First-principles data

Compound  Case  Method  Remark  Result
dissociation of adsorbed Al(CH3)2Cl into adsorbed Al(CH3)2 and Cl on Ni(111)  -  RPBE//rev-vdW-DF2  a bond is so stretched that an adsorbate may be little more than its pieces; a pose with a barely broken bond is lower; the path may not begin at the reactant's pose; it probably has a faster way to split; the top lies below the separated reactants or products  activation barrier from the adsorbed reactant -0.02 eV
clean GaN(10-10) surface  ordered monolayer of the thiol C18H38S (R-SH → RS* + H*, R = octadecyl, H* on a surface anion), 4.06 molecules per nm², 2 per cell  rev-vdW-DF2  not checked against measurements  reaction energy per molecule (from the uncoated surface and the gas, negative if favourable) -4.19 eV; reaction energy per area (from the uncoated surface and the gas, negative if favourable) -17.0 eV/nm²
2×1-reconstructed Si(001), otherwise H-terminated  reaction SiHCl(g) → SiHCl* (addition to dangling bonds; the Si atom bridges the two sites) at the two atoms of one dimer (bare Ge and bare Ge), 2.36 nm² cell  r2SCAN+rVV10  -  zero-point correction to the activation barrier (from the adsorbed state) -0.01 eV; zero-point correction to the transition-state energy (relative to the separated reactants) 0.05 eV
silicon nitride wet-etch step in which H2O cleaves the Si-N bond of the model cluster Si(OH)3-NHSi(OH)3 in aqueous solution  3 further explicit waters, in pure water, an alternative to the lowest path found, associative path  r2SCAN-D4/SMD//B3LYP-D4  this method missed its lab check; ωB97M-V's Si-N barriers are far below those from measured etch rates  Gibbs energy barrier at 25 °C (largest rise from the reactants or any minimum reached first) 55.9 kJ/mol
surface decomposition of HCHO* to HCO* + H* on the Si termination of NbSi2(10-12)  -  harmonic transition-state theory on optB88-vdW//rev-vdW-DF2  the same calculation in rev-vdW-DF2 missed its lab check on barriers; the surface itself rearranges  log10 of the forward rate constant in s⁻¹ (200 °C) 2.0; log10 of the forward rate constant in s⁻¹ (300 °C) 4.0; log10 of the forward rate constant in s⁻¹ (400 °C) 5.4; log10 of the backward rate constant in s⁻¹ (300 °C, per site at unit coverages) 5.9; log10 of the reaction probability per collision from the gas (300 °C) 0.0
reaction Nb(O)H2(g) + e⁻ → Nb(O)H⁺(g) + H(g) + 2e⁻  -  ωB97M-V//ωB97X-D3(BJ)  not checked against measurements  thermochemical threshold energy at 0 K 10.45 eV
the aqueous cleavage of the Ge-Ge bond of Ge(GeH3)F2-GeH3 (a cluster model of germanium) by water  3 further explicit waters, in pure water, direct path with no adduct  LC-ωPBE-D3(BJ)/SMD//B3LYP-D4  this method missed its lab check; the change with temperature is unreliable; ωB97M-V's barriers for Ge and SiGe are far above those from measured etch rates  log10 of the Eyring rate per bond in s⁻¹ (80 °C, in pure water) -12.0; log10 of the Eyring rate per bond in s⁻¹ (160 °C, in pure water) -8.9
a-InGaZnO (In:Ga:Zn = 4:1:1)  O atom (bonded to 3 In and 1 Zn; 2.88 Å from the defect) at an O vacancy (charge +2; the missing O was bonded to 2 In and 1 Ga; nearest metals In at 2.1 Å, In at 2.2 Å, Ga at 2.2 Å, In at 3.2 Å and In at 3.9 Å)  LAK on r2SCAN geometries  such values missed their lab check; a learned potential made the glass  quadrupole coupling C_Q of ¹⁷O 3.16 MHz
clean TiN(100)  intact adsorbed N2, coverage 0.86 per nm²  r2SCAN on r2SCAN+rVV10 geometries  -  work function with the adsorbate 2.94 eV
gas-phase reaction SeH(OiPr) → Se + iPrOH  -  ωB97M(2)//PBE0-D3(BJ)  not checked against measurements  reaction enthalpy at 298 K 100.1 kJ/mol
Ir(100) slab, initially bare, with H surface coverage of 27.2 atoms per square nanometre  reaction 1/2 H2(g) → H(surface), 1.18 nm² cell  r2SCAN+rVV10  this method missed its lab check  mean reaction energy (from zero up to this coverage) -0.58 eV; mean reaction energy (from 20.4 per nm² up to this coverage) -0.21 eV
amorphous In-Ga-Zn oxide (In:Ga:Zn = 1:3:2)  In atom (neighbours O at 2.05, 2.05, 2.11, 2.24 and 2.35 Å; nearest metal Zn at 3.17 Å), defect-free, quenched sample 4  DFT-r2SCAN  not checked against measurements; a learned potential made the glass  initial-state In 1s binding-energy shift (relative to its element's mean in the defect-free film) 0.07 eV
elementary step CH3* + O* → CH2* + OH* on Mo(321)  -  rev-vdW-DF2  -  C-H distance in the transition state (breaking bond) 1.62 Å; H-O distance in the transition state (forming bond) 1.19 Å; magnitude of the transition state's imaginary frequency (rigid slab) 1366 cm-1; net Bader charge on the adsorbate in the transition state -1.34 e; zero-point correction to the forward barrier -0.12 eV
gas-phase dissociation AlCl(NMe2) → AlCl + NMe2  -  PBE0-D3(BJ)//ωB97X-D3(BJ)  not checked against measurements  bond dissociation energy at 0 K 1.92 eV
the gas-phase silylation Co(tmeda)Cl2 + Si2H6 → Co(tmeda)(SiH3)Cl + SiH3Cl  tmeda: tetramethylethylenediamine  ωB97M-V//ωB97X-D3(BJ)  not checked against measurements  reaction enthalpy at 298 K 57.6 kJ/mol; Gibbs energy of reaction at 100 °C and 1 bar 54.5 kJ/mol; Gibbs energy of reaction at 200 °C and 1 bar 53.9 kJ/mol; Gibbs energy of reaction at 300 °C and 1 bar 53.5 kJ/mol; Gibbs energy of reaction at 400 °C and 1 bar 53.1 kJ/mol
the aqueous cleavage of the Si-N bond of Si(NH2)2(OH)-NHSiH3 (a cluster model of silicon nitride) by OH⁻  3 further explicit waters, etchant at 1 mol/L, an alternative to the lowest path found, associative path  PBE0-D3(BJ)/SMD//B3LYP-D4  this method missed its lab check; ωB97M-V's Si-N barriers are far below those from measured etch rates  Gibbs energy barrier at 25 °C (largest rise from the reactants or any minimum reached first) 62.5 kJ/mol